Computed values

With r²SCAN, we obtain for LaLu2Cu in P4mm a density of 8.598 g/cc, a mean nearest-neighbour distance of 3.103 Å, an a-axis lattice constant of 3.487 Å, a lattice parameter c of 8.772 Å and an avg. 1NN shell distance (Lu site) of 3.415 Å.
With HSE06+D3, we obtain for Hf2ZrS4Se2 in Cm a density of 5.684 g/cc, a mean nearest-neighbour distance of 2.561 Å, an a-axis lattice constant of 6.353 Å, a lattice parameter b of 11.00 Å, a lattice parameter c of 6.140 Å and a lattice parameter β (conventional cell) of 90.03 degrees.